According to DFT (r2SCAN), Ga2Rh (Cmcm) has a DOS(EF) of 0.31 per eV per atom. At the DFT (r2SCAN) level, Cd2Ba2P3 (C2/m) shows a bandgap (r2SCAN, SOC not included) of 0.50 eV. At the DFT (r2SCAN) level, GaLi3GeO5 (Pna21) shows an average net Bader charge per Li atom of 0.90 e, an average net Bader charge per Ga atom of 1.92 e, an average net Bader charge per Ge atom of 2.42 e and an average net Bader charge per O atom of -1.41 e. According to r²SCAN+U, V2Mn2MgO8 (Amm2) has a nearest-neighbour V–O distance of 1.65 Å, a nearest-neighbour Mg–O distance of 1.95 Å and a nearest-neighbour Mn–O distance of 2.09 Å. At the DFT (r2SCAN) level, Al4NiTm (Cmcm) shows an avg. Im ε_inter for λ from 800 to 2500 nm of 38. At the DFT (r2SCAN) level, Sn2Zn2Y (Cmcm) shows a reflectance dip wavelength of 650 nm and a reflectivity at the bottom of the spectral dip of 62 %. At the DFT (r2SCAN) level, SrPdZn2 (R-3m) shows a resistivity–mean free path product along the worst axis of 31.0 ×10⁻¹⁶ Ω m². At the r²SCAN+rVV10 level, Cs2NpPu2S6 (C2/m) shows an electron effective mass mn* (density of states) of 5.3 m_e, a NC (300 K) of 3.1e+20 cm⁻³, an E(next same-spin CB) − E(lowest CB) of 0.00 eV, a separation between the spin-up and spin-down conduction band minima of 0.98 eV, a hole effective mass mh* of 17 m_e and a hole density-of-states effective mass of 10 m_e. According to DFT (r2SCAN), α-copper(II) molybdate has a per-atom electron population of the occupied Cu(3d) states of 9.1, a Cu 3d-band center vs. VBM (occupied states) of -2.03 eV, a per-atom electron population of the occupied Mo(4d) states of 3.4, a Mo 4d-band center vs. VBM (occupied states) of -4.70 eV, a per-atom electron population of the occupied O(2p) states of 4.8 and an O 2p-band center vs. VBM (occupied states) of -3.30 eV. According to r²SCAN+rVV10, Li3N12H36AsSe4 (I-43m) has an electron effective mass mn* (density of states) of 8.7 m_e, a NC (300 K) of 6.5e+20 cm⁻³, a splitting between the lowest and second-lowest conduction bands of 1.21 eV, a hole density-of-states effective mass of 44 m_e, an effective density of states for holes at T = 300 K of 7.4e+21 cm⁻³ and a splitting of the top two valence bands of 0.00 eV. At the DFT (r2SCAN) level, Pd9HfY2 (P4/mmm) shows a ⟨V_Bader⟩(Y) of 13.2 Å3, a ⟨V_Bader⟩(Hf) of 12.5 Å3 and a ⟨V_Bader⟩(Pd) of 17.9 Å3. According to r²SCAN+rVV10, Zr4GeTe4 (C2/m) has a density of states at the Fermi energy including spin-orbit interaction of 0.41 per eV per atom.